We ran MACE-MPA-0 (machine-learned potential) on Hf2NbWC4 in C2/m and found that its bulk elastic modulus is 327 GPa.